{"formula": "P adsorbed on Mo(110)", "case": "1.8 × 10¹⁴ P atoms/cm², lowest-energy position", "xc": "BEEF-vdW on rescaled rev-vdW-DF2 geometries", "remark": "the same calculation in rev-vdW-DF2 missed its lab check on pure metals", "adsorption energy (P taken from gaseous PH3 minus 3/2 H2, negative if exothermic) [eV]": -2.34}
{"formula": "(Mg, Si) co-doped layered hexagonal Al0.75Sc0.25N with 4.17% Mg and 4.17% Si on the cation sites, layers held flat", "case": "fully relaxed, single Al32Sc12Si2Mg2N48 SQS", "xc": "GGA-PBEsol", "remark": "not checked against measurements", "energy relative to the wurtzite phase [meV per formula unit]": 78.4}
{"formula": "GeO2 with an amorphous structure", "case": "reaction Ge-O + NH3 → Ge-NH2 + H-O of one molecule with one Ge-O bond, initial state with the molecule next to one representative site: d(Ge–O) = 1.77 Å, ∠Ge–O–Ge = 113°, attacked Ge neighbors 4 O, leaving O neighbors 2 Ge", "xc": "r2SCAN+rVV10", "remark": "a learned potential made the glass; other bonds change too", "Bader charge of the attacked Ge [e]": 2.47, "Bader charge of the leaving O [e]": -1.23, "Bader charge of the molecule's N [e]": -1.24, "Bader charge of the transferred H [e]": 0.49}
{"formula": "amorphous phase of In-Ga-Zn-O with 2:1:2 cation stoichiometry", "case": "Ga atom (bonded to 5 O; 3.65 Å from the defect) at an O vacancy holding two H (charge 0; as two H on metals; the missing O was bonded to 2 In and 1 Zn; nearest metals Zn at 2.0 Å, In at 2.1 Å, Zn at 2.9 Å, In at 3.1 Å and Zn at 3.4 Å)", "xc": "LAK on r2SCAN geometries", "remark": "such values missed their lab check; a learned potential made the glass; includes a lasting rearrangement of the glass", "quadrupole coupling C_Q of ⁷¹Ga [MHz]": -14.2}
{"formula": "α-In2Se3-type monolayer GaInS3 (S-Ga-S-In-S, bottom to top)", "case": "coherent polarization reversal at fixed lattice, polar form having its fourfold metal below", "xc": "GGA-PBEsol", "remark": "not checked against measurements", "switching barrier (from the polar form) [meV per 5-atom cell]": 453.16, "switching barrier (back from the reversed form) [meV per 5-atom cell]": 12.65}
{"formula": "wurtzite ZnO", "sg": "P63mc", "case": "Ag on Zn's site next to N on O's site, charge -1, spin 1/2, about C3v symmetry, nucleus: O with 4 Zn at 1.98 Å, 5.41 Å from the atom with the most spin", "xc": "HSE", "isotropic ¹⁷O hyperfine coupling a [MHz]": -1.75, "axial ¹⁷O hyperfine coupling b (A∥ = a + 2b) [MHz]": -0.21, "quadrupole coupling eQVzz/h of ¹⁷O [MHz]": 0.14, "field-gradient asymmetry η": 0.00, "net spin on the atom (in its Voronoi cell) [electrons]": 0.002}
{"formula": "fluorine interstitial in low-density a-InGaZnO4 with a density of 5.24 g cm⁻³", "case": "site where it relaxes to a fluoride ion in charge state -1, F coordinated to two In atoms at 2.16 and 2.18 Å, EF at the CBM, relative to ½F2", "xc": "r²SCAN", "remark": "a learned potential made the glass; not checked against measurements; one site in one model", "formation energy (charge -1) [eV]": -3.37}
{"formula": "gas-phase oxidative addition Ir(hfac)(CO) + N2H4 → Ir(hfac)(NH2)2(CO)", "case": "hfac: hexafluoroacetylacetonate", "xc": "ωB97X-D3(BJ)", "Hirshfeld charge on the Ir in the first reactant [e]": 0.16, "N-N distance (reacting bond in the second reactant) [Å]": 1.42, "N-N Mayer bond order (reacting bond in the second reactant)": 1.08, "Hirshfeld charge on the N at the reaction site in the second reactant [e]": -0.23}
{"formula": "gaseous InCp3", "case": "name: tris(cyclopentadienyl)indium", "xc": "G0W0@ωB97X-D3(BJ)//ωB97X-D3(BJ)", "binding energy of occupied level 1 (counted from the highest, with levels of like energy grouped) [eV]": 8.1}
{"formula": "gaseous SiMe3(SMe)", "case": "name: (methanethiolato)trimethylsilane", "xc": "binary-encounter-Bethe (BEB) theory on Hartree-Fock orbitals with an ωB97M-V threshold", "remark": "this method missed its lab check", "peak total electron-impact ionization cross section [Å²]": 18.5}
{"formula": "reaction Rh(CH2CHCH2)* + O* → Rh* + CH2CH(CH2)O* on Rh(100)", "xc": "harmonic transition-state theory on RPBE//rev-vdW-DF2", "remark": "the saddle is only one stage's, and another may be higher; DFT didn't follow the whole path", "log10 of the forward rate constant in s⁻¹ (200 °C, per site at unit coverages)": -6.8, "log10 of the forward rate constant in s⁻¹ (300 °C, per site at unit coverages)": -3.7, "log10 of the forward rate constant in s⁻¹ (400 °C, per site at unit coverages)": -1.6, "log10 of the backward rate constant in s⁻¹ (300 °C, per site at unit coverages)": 3.1}
{"formula": "chd* → cyclo[CH2CHCHCHCHCH]* + H* on Ir(111) at a CO precoverage of 5.8 nm⁻²", "case": "1.03 nm² cell, chd: 1,3-cyclohexadiene", "xc": "RPBE//rev-vdW-DF2", "remark": "the layer rearranges into a higher form than its reference, and a lower one may exist; the reactant is unbound in this method, so this means little", "activation barrier from the adsorbed reactant [eV]": 0.74}
{"formula": "rutile titanium dioxide", "sg": "P42/mnm, No. 136", "case": "W_Ti, charge 0, spin 1, about Cs symmetry, nucleus: O with 3 Ti at 1.88 to 2.03 Å, 2.03 Å from the atom with the most spin", "xc": "HSE", "principal ¹⁷O hyperfine value (smallest in size) [MHz]": 0.15, "principal ¹⁷O hyperfine value (middle in size) [MHz]": 4.14, "principal ¹⁷O hyperfine value (largest in size) [MHz]": 4.67, "core-polarization part of the isotropic ¹⁷O hyperfine coupling [MHz]": -0.52}
{"formula": "N_O point defect close to the interface of amorphous HfO2 on amorphous InGaZn4O7", "case": "6.5 Å from interface 2 in a-InGaZn4O7, coordinated by 1 Ga, 1 In and 2 Zn", "xc": "HSE", "remark": "one site in one model; includes a wider rearrangement of the stack; not converged with the cell's size; this method missed its lab check", "effective correlation energy U (charge +1) [eV]": -0.42, "effective correlation energy U (charge 0) [eV]": -0.24}
{"formula": "rock-salt MgO with 4 Ga for Mg and 2 Mg vacancies in 16 formula units", "case": "lowest arrangement found, stress-free, space group C2/m, pseudocubic axes a ≤ b ≤ c", "xc": "PBEsol on r2SCAN+rVV10 geometries", "remark": "this method missed its lab check", "optical permittivity along a": 3.42, "optical permittivity along b": 3.44, "optical permittivity along c": 3.52}
{"formula": "an extra Ge atom in amorphous ZrO2", "case": "charge +1, Fermi level at mid-gap, mean over cells' lowest sites", "xc": "HSE06 on r2SCAN geometries", "remark": "not checked against measurements; a learned potential made the glass; charge or spin leaves the guest in some cells", "solution energy (against a free Ge atom) [eV]": -2.42}
{"formula": "reaction Ru(C2H5)Cp(CO)2* + O* → Ru(C2H5)Cp(CO)* + CO2* on Ru(10-11)", "xc": "optB88-vdW//rev-vdW-DF2", "remark": "this method puts whole depositions too far uphill; a bond is so stretched that an adsorbate may be little more than its pieces", "reaction energy (each species adsorbed separately) [eV]": 0.06}
{"formula": "tetragonal hafnium silicate (HfSiO4)", "sg": "I41/amd, No. 141", "case": "Y_Hf-B_Si complex, charge 0, Cs symmetry, local vibrational mode: the highest of 3", "xc": "r²SCAN", "remark": "its lab check passed, but had no case like this", "harmonic wavenumber [cm-1]": 1220, "harmonic wavenumber (¹⁰B in place of ¹¹B at the defect's B) [cm-1]": 1258}
{"formula": "amorphous Ta2O5 with 4.7 OH per nm²", "case": "surface O atom (bonded to Ta, and to Ta of the adsorbate; 1.3 Å below the adsorbate-free surface's top heavy atom) beside the adsorbed product of the step O-H* + Ta(NtBu)(NEt2)3 → O-Ta(NtBu)(NEt2)2* + HNEt2, coverage 0.79 per nm²", "xc": "HSE06 ΔSCF on r2SCAN+rVV10 geometries", "remark": "its lab check passed, but had no case like this; one small patch, and a learned potential made the glass; the surface is metastable, as it has a lower form; the product may have lower forms", "core-level O 1s binding energy (from the vacuum level of the adsorbate-free surface, calibrated to one measured line) [eV]": 534.27, "core-level O 1s binding-energy shift (relative to the substrate's own line) [eV]": -1.04}
{"formula": "layered hexagonal (held flat) ZnO with Mn on 16.7% of the cation sites", "case": "stress-free, one quasi-random Zn40Mn8O48 cell", "xc": "GGA-PBEsol", "remark": "not checked against measurements; a structure has almost no gap, so the k-mesh may be too coarse; sensitive to the k-mesh or electronic state", "energy relative to the wurtzite phase [meV per formula unit]": 105.1}
{"formula": "rock-salt magnesium oxide", "case": "Ga_Mg-F_O complex, most stable geometry for each charge state", "xc": "DD-r2SCAN", "remark": "the pair may not be bound; not checked against measurements", "transition level above valence band (+2/0) [eV]": 6.09, "pressure coefficient of the transition level's height above the valence band (+2/0) [meV/GPa]": 26, "pressure coefficient of the transition level's depth below the conduction band (+2/0) [meV/GPa]": 38}
{"formula": "single H atom on RhAl(110) (Al/Rh termination) with 2.0 preadsorbed Al(CH3) per nm²", "case": "slab cell with a surface area of 1.01 nm²", "xc": "RPBE//rev-vdW-DF2", "remark": "the same calculation in rev-vdW-DF2 missed its lab check on clean surfaces", "formation energy (against H2(g)) [eV]": -0.36, "change in adsorption energy from the clean surface (positive if weaker) [eV]": 0.00}
{"formula": "atomic I on Al-terminated Al3Ta(110) with 17.2 Al per nm² preadsorbed", "case": "slab cell with a surface area of 1.4 nm²", "xc": "rev-vdW-DF2", "net Bader charge on the adsorbate [e]": -0.72, "work function change on adsorption [eV]": -0.03, "highest harmonic wavenumber of the adsorbate [cm-1]": 105}
{"formula": "gaseous InCl2(dmp)", "case": "name: dichloro(3-dimethylaminopropyl)indium", "xc": "G0W0@ωB97X-D3(BJ)//ωB97X-D3(BJ)", "remark": "not checked against measurements", "binding energy of occupied level 2 (counted from the highest, with levels of like energy grouped) [eV]": 10.6, "binding energy of occupied level 3 (counted from the highest, with levels of like energy grouped) [eV]": 10.6, "binding energy of occupied level 4 (counted from the highest, with levels of like energy grouped) [eV]": 11.2, "binding energy of occupied level 5 (counted from the highest, with levels of like energy grouped) [eV]": 11.4, "binding energy of occupied level 6 (counted from the highest, with levels of like energy grouped) [eV]": 12.7, "binding energy of occupied level 7 (counted from the highest, with levels of like energy grouped) [eV]": 12.8}
{"formula": "α-quartz SiO2", "sg": "P3221", "case": "Hf on Si's site next to P on Si's site, charge 0, spin 1/2, about C1 symmetry, nucleus: Si with 4 O at 1.60 to 1.63 Å, 3.14 Å from the atom with the most spin", "xc": "HSE", "remark": "this charge is never the stable one; the isotropic part lacks core polarization", "isotropic ²⁹Si hyperfine coupling a [MHz]": -7.11, "axial ²⁹Si hyperfine coupling b (A∥ = a + 2b) [MHz]": -1.90}
{"formula": "solid Au3(C5HF6N2)3 (C5HF6N2 has SMILES FC(F)(F)c1cc(C(F)(F)F)[n-]n1)", "case": "2 formula units per primitive cell of the P-1 molecular crystal", "xc": "rev-vdW-DF2", "density [g/cm³]": 3.442}
{"formula": "monoclinic ZrO2", "sg": "P21/c", "case": "Cr on Zr's site, charge -2, spin 2, about C1 symmetry, nucleus: Zr with 7 O at 2.05 to 2.32 Å, 3.52 Å from the atom with the most spin", "xc": "HSE", "remark": "hardly checked against measurements for such a metal; the isotropic part is numerically unsure by about 3 MHz; the isotropic part lacks core polarization", "isotropic ⁹¹Zr hyperfine coupling a [MHz]": -0.92}
{"formula": "NbB2", "sg": "P6/mmm", "case": "In on B's site", "xc": "optB86b-vdW on r2SCAN geometries", "remark": "not checked against measurements", "solution energy (against bulk In and bulk B) [eV]": 7.49}
{"formula": "amorphous HfO2 with 6.7 F/nm²", "case": "ligand transfer F* + BBr3 → Br* + BFBr2, which hands Br to a top Hf atom (originally bonded to 5 F and 1 O), 1.19 nm² slab cell", "xc": "ωB97M-V//r2SCAN+rVV10", "remark": "not checked against measurements; one patch of a glass that a learned potential made; the surface is metastable, as it has a lower form", "adsorption energy before reaction (negative if bound) [eV]": -1.47, "reaction energy (from the separated reactants to the separated products) [eV]": -0.48, "reaction energy (from the separated reactants to the adsorbed products, before desorption) [eV]": -0.71, "desorption energy of the gaseous product [eV]": 0.22}
{"formula": "orthorhombic Hf0.5Zr0.5O2 between TiN(111) electrodes", "case": "Ti atom (bonded to 4 N at 2.02 to 2.11 Å and 1 O at 2.11 Å; 3.0 Å from the defect's centre; in the electrode's outer plane that the polarization points towards) at a Ti vacancy (in the electrode's outer plane that the polarization points towards) in a stack", "xc": "LAK ΔSCF on r2SCAN geometries", "remark": "atoms' shifts narrowly missed their lab check; one small model of the interface; atoms move off their sites; the stack's own moments are left out", "core-level Ti 2p binding-energy shift (relative to the same atom without the defect) [eV]": -0.10}
{"formula": "tetragonal niobium phosphide (NbP)", "sg": "I41md, No. 109", "case": "freestanding (112) thin film (t = 0.66 nm), thickness: 6 atomic layers, non-equivalent faces, top termination: Nb, top-side adsorbate: Cl (ordered, 3.4 atoms/nm²), T = 300 K, J ∥ [11-1]", "xc": "r²SCAN", "remark": "not checked against measurements; magnetic here, unlike the bulk, perhaps spuriously; functionals differ widely on its moments", "ballistic conductance per width [G₀/nm]": 1.71, "ballistic conductance per cross-sectional area [×10¹⁵ S/m²]": 0.202, "ratio to the bulk's ballistic conductance per area": 5.70, "ratio to the bulk's conductivity (at the same constant relaxation time)": 3.16, "share of the ballistic conductance in the majority spin channel [%]": 63, "ratio to the clean film's ballistic conductance (along the same crystal direction)": 1.33}
{"formula": "Mn substituting for Ti at the (131) twin boundary in C54 TiSi2", "case": "2.74 nm⁻² solute, setting a < b < c", "xc": "r2SCAN + Landauer transport", "remark": "this method missed its lab check on pure metals' clean boundaries; the functionals differ widely on the added resistance; what a magnetic solute adds depends strongly on the functional; the functionals differ on the solute's moment; may not be converged", "specific resistance added to the clean boundary's [fΩ m²]": 0.080, "specific resistance [fΩ m²]": 2.02, "mean electron reflection probability [%]": 55.7, "Landauer conductance per area [×10¹⁵ S/m²]": 0.2761}